cubic ordered PuAs0.75P0.25 (space group Pm-3m)
functional: PBEsol
unit cell dimension a: 5.718 Å

rhombohedral AgCo2Ir (space group R-3m)
functional: PBEsol
net magnetization: 0.82 μB per atom

orthorhombic InLaO3 (space group Pnma), Re dopant on an In site (Re_{In}), 25% Re
functional: r2SCAN
remark: doubtful: two programs disagree under PBEsol
highest spin magnetic moment among all atomic sites: 1.194 μB

La2AuCu (space group Pmn21), (100) surface, 9.3 Å film
functional: HSE06
calculated bandgap: 0.00 eV

orthorhombic O5RuW (space group Pmma), neutral F in an interstitial position (F_{i}), 28-atom cell
functional: MS0
DOS near EF (about ±0.4 eV): 0.182 states/eV per atom

tetragonal BeGeLi2Se4 (space group I-4)
functional: vdW-DF3-opt2
heat of formation: -0.85 eV per atom

LaNi2Zn5 (space group Immm), (010) surface, 10.8 Å film
functional: r2SCAN+rVV10
calculated bandgap: 0.00 eV

purple plague (Al2Au), Pt dopant on an Al site (Pt_{Al}), 1 in 16
functional: WC
remark: doubtful: it includes the strain energy of another functional's geometry
energy of substitution: 0.80 eV